First-principles data

Compound  Symmetry  Case  Theory  Remark  Result  experiment
gas-phase dissociative electron attachment e⁻ + HfCl4(thf) → HfCl3(thf)⁻ + Cl  -  thf: tetrahydrofuran  PBE0-D3(BJ)//ωB97X-D3(BJ)  not checked against measurements  thermochemical threshold E_th(0 K) 4.52 eV  -
the reaction Al(Me-amd)(CH3)2* → Al(Me-amd)(CH3)* + CH3* on Al-terminated RuAl(100)  -  Me-amd: N,N'-dimethylacetamidinate  rev-vdW-DF2  this method puts whole depositions too far uphill  ΔE_rxn (species adsorbed separately) 0.14 eV  -
4-cation-layer CeO₂(111) slab (fluorite, Fm-3m) in vacuum  -  without adsorbed species  r2SCAN on r2SCAN+rVV10 geometries  not checked against measurements  surface energy γ (mean of both faces) 0.84 J m-2; energy relative to the bulk cubic (fluorite, Fm-3m) phase 335.5 meV per cation; magnitude of the vacuum-level offset between the two faces 0.00 eV  -
ZB indium phosphide  -  Ga atom occupying a P lattice site, net magnetization 2 μB (q = 0), 1 μB (q = -1)  HISS  the spin is unsure; such values missed their lab check  Franck–Condon relaxation energy in charge state 0 after a vertical transition from charge state -1 0.28 eV; Huang–Rhys factor S for relaxation in charge state 0 from the geometry of charge state -1 18; ħΩ (charge 0, 0/-1 configuration coordinate) 14 meV; Franck–Condon relaxation energy in charge state -1 after a vertical transition from charge state 0 0.32 eV; Huang–Rhys factor S for relaxation in charge state -1 from the geometry of charge state 0 18; ħΩ (charge -1, 0/-1 configuration coordinate) 17 meV  -
bare (100) face of TiN  -  C atom (bonded to H, O and C, and to Ti of the surface) of intact adsorbed benzaldehyde, coverage 0.86 × 10¹⁴ cm⁻²  PBEsol ΔSCF on r2SCAN+rVV10 geometries  not checked against measurements  core-level C 1s binding-energy shift (relative to C bonded to H, O and C in gaseous benzaldehyde, after adding the adsorbate-free surface's work function) -4.77 eV  -
B2 osmium monosilicide  -  r2SCAN-relaxed structure  DFT-r2SCAN  -  ρ₀ × λ, isotropic constant electron mean free path 16.1 ×10⁻¹⁶ Ω m²  -
zinc-blende Ge₀.₅Si₀.₅  -  Na atom occupying a Si lattice site  DFT-HSE06  a charge may not be stable; not converged with the cell's size  ε(2−/3−) − E_v 1.09 eV; E_c − ε(2−/3−) 0.00 eV  -
gaseous LaCl3⁺  -  doublet, cation of: lanthanum trichloride  ωB97X-D3(BJ)  -  ZPE 0.080 eV  -
C2H2 adsorbed on Si-terminated NbSi2(10-12)  -  -  rev-vdW-DF2  this method missed its lab check  adsorption energy E_ads (negative = bound) -2.67 eV; formation energy (reference species: CH₄(g), H₂(g)) 1.83 eV  -
A15 Mo₃Os  Pm3̄n, no. 223  -  DFT-r2SCAN  -  length of lattice vector a 4.969 Å  a = 4.973 Å (A15)
monoclinic HfO2  P21/c  Li on Hf's site, net spin 0 μB at charge -1 and 1 μB at charge -2, in a metastable form at charge -2  HISS  one charge is never the lowest (negative U); one vibration describes it poorly; from an extrapolated curve; such barriers missed their lab check, and real ones can be far lower  classical activation energy for electron capture at charge -1, from the CC diagram 0.05 eV; electron capture barrier from Marcus theory (initial charge state -1) 0.00 eV  -
lone W adatom on an Mg-doped W(110) surface (1/4 of top-layer sites substituted)  -  -  DFT-PBEsol  not checked against measurements; the added element's arrangement is assumed  adatom migration barrier for hopping in the most favourable direction 2.817 eV; E_a (exchange mechanism, adatom with surface atom) 2.480 eV  -
amorphous silicon oxycarbide with 9% C and no H (modelled as Si42C10O64)  -  reaction Si-C + HF → Si-F + H-C of one molecule with one Si-C bond, at one 1.98 Å bond picked for a low product, with the attacked Si bonded to 3 O and 1 C, and the leaving C to 4 Si at angles of 108°, 108° and 120° to the bond, at the transition state  r2SCAN+rVV10  the glass is a bond-switching model  imaginary normal-mode frequency with the remainder of the glass matrix immobilized 213 cm⁻¹; distance between the attacked Si and the leaving C 2.32 Å; Si···F separation of the attacked centre and the guest molecule's F 2.17 Å; distance of the transferred hydrogen atom from the molecule's fluorine atom 1.02 Å; leaving C–transferred H separation 1.53 Å  -
amorphous SiO2 with 4.1 OH per nm²  -  reaction Ru(C6H6)(chd) → Ru(C6H6)* + chd (Ru(C6H6)(chd) = (benzene)(1,3-cyclohexadiene)ruthenium) at a full inhibitor layer of acetic acid (bound by AcOH + OH* → C2H3O2* + H2O; 3.4 per nm²), less one molecule per cell,, 1.45 nm² cell, gas at 10 Pa  transition-state theory on HSE06-D3(BJ)//r2SCAN+rVV10  not checked against measurements; from a constrained structure, not a true saddle; one patch of a glass that a learned potential made; the constraint may raise the top; the slab has a lower form; the true top may be higher; with estimated vibrations  log10 of the net turnover frequency in s⁻¹ at 150 °C, neglecting competing reactions -30.0; log10 of the net turnover frequency in s⁻¹ at 250 °C, neglecting competing reactions -24.5; log10 of the net turnover frequency in s⁻¹ at 350 °C, neglecting competing reactions -20.8  -
isolated slab of 3 cation layers cleaved from bulk rutile TiO₂ (P42/mnm) along the (101) plane  -  without adsorbed species  r2SCAN+rVV10  not checked against measurements  interlayer spacing between cation layers 1 and 2 (numbered from the surface, averaged over both faces) 2.403 Å  -
4H-SiC  P63mc  I on C's site, 4H polytype, hexagonal (h) C site, charge +3, no free-carrier scattering, 1e20 defects/cm³  PBEsol (partly with r2SCAN force constants) + T-matrix and Boltzmann transport  the same calculation in r2SCAN missed its lab check on dopants that give free carriers; the defect's scattering is probably a little low; from a small supercell, whose images affect the defect strongly  κ_L (⊥ c, 300 K) 134 W m⁻¹ K⁻¹; phonon thermal conductivity parallel to the c-axis at T = 300 K 121 W m⁻¹ K⁻¹  -
α-alumina  R3̄c, no. 167  H–H complex (Hᵢ–Hᵢ), charge +1, spin 1/2, about C1 symmetry, nucleus: O with 4 Al at 1.88 to 2.01 Å and 1 H at 1.93 Å, 1.93 Å from the atom with the most spin  DD-PBE0 on HSE06 geometries  this charge is never the stable one  ¹⁷O hyperfine coupling (A_xx + A_yy + A_zz)/3 -38.1 MHz; anisotropic part b of the ¹⁷O hyperfine interaction (A∥ = a_iso + 2b) -11.2 MHz; nuclear quadrupole coupling constant of ¹⁷O 2.20 MHz; N↑ − N↓ in the atom's Voronoi cell 0.061 electrons  -
clean (0001) facet of Ru  -  reaction C2H5S* → C2H5* + S* at a full inhibitor layer of ethanethiol (bound by EtSH → C2H5S* + ½ H2; 6.3 per nm²), supercell area of 1.57 nm²  RPBE//r2SCAN+rVV10  r2SCAN+rVV10 missed its lab check on layers' densities and losses; the products may lie far above their lowest places  reaction energy before product desorption 0.33 eV  -
gas-phase reaction BiH2(NEt2) → BiH2(NHEt) + C2H4  -  -  PBE0-D3(BJ)  -  absolute value of the TS imaginary frequency 1302 cm⁻¹; transition-state C-H bond length (bond being broken) 1.640 Å; transition-state N-C bond length (bond being broken) 1.533 Å; forming N-H bond length in the transition state 1.175 Å  -
(1̄11)-oriented monoclinic ZrO₂ with a hydroxylated surface holding 2.3 terminal OH, 2.3 bridged OH and 2.3 H₂O per square nanometre  -  surface O atom (bonded to 3 Zr; 1.7 Å below the surface's top heavy atom; one of 6 alike)  HSE06 ΔSCF on r2SCAN+rVV10 geometries  its lab check passed, but had no case like this  O 1s BE (vs. E_vac, one-point calibration to experiment) 534.25 eV; binding energy offset of the oxygen 1s photoemission peak from the substrate's own peak -0.25 eV  -
Sc-substituted wurtzite GaN (8.33% cation-site substitution)  -  (0001) film, -3% epitaxial strain, one Ga₄₄Sc₄N₄₈ SQS supercell  r2SCAN+rVV10  -  volumetric mass density 6.132 g/cc; effective polar phonon frequency normal to the c axis 588 cm⁻¹; effective IR-active phonon frequency for E ∥ c 559 cm⁻¹  -
I2 stacking fault on (0001) in a random wurtzite Al0.833Sc0.167N alloy  -  no solute redistribution  DFT-r2SCAN  -  normal displacement across the fault (positive for expansion) 0.13 Å  -
cubic diamond (carbon)  -  Si–H complex (Si_C–Hᵢ), most stable configuration of each charge state  DFT-r2SCAN  -  relaxation volume in charge state +1 with the Fermi level at the valence band maximum 13.4 Å³; relaxation volume at charge +1, Fermi level at the bottom of the conduction band 14.2 Å³; lowest (most negative or least positive) strain derivative of the formation energy among defect orientations, (001) biaxial tension, charge state +1, Fermi level at the valence band maximum -675 meV/%; (dE_f/dε_∥)_max over orientations, (001) biaxial strain, tension positive, q = +1, E_F = E_VBM -671 meV/%; rate of change of the formation energy with uniaxial-stress tensile strain along [110], q = +1, Fermi energy at the valence band edge, lowest value over orientations -409 meV/%; upper limit over orientations of the formation energy vs. tensile strain slope, uniaxial stress along [110], charge +1, Fermi energy at the valence band edge -253 meV/%  -
wet-etch step in which HF in water breaks the SiHF-Si bond on a Si(100)-like edge of the H-capped Si10 cage  -  microsolvated by 3 extra waters, 1 mol/L etchant, associative route  r2SCAN-D4/SMD//B3LYP-D4  this method missed its lab check  Gibbs free energy of the reactant complex relative to the separated reactants at 25 °C 26.6 kJ/mol; ΔG(INT1, adduct) at 25 °C relative to separated reactants 30.8 kJ/mol; ΔG(TS2, Si–Si cleavage) vs. separated reactants at 25 °C 72.7 kJ/mol; second-intermediate free energy referenced to the free reactants (bond broken, entering group bonded to the centre, 25 °C) 59.7 kJ/mol; free energy of the product complex with respect to the isolated reactants at 25 °C -48.2 kJ/mol  -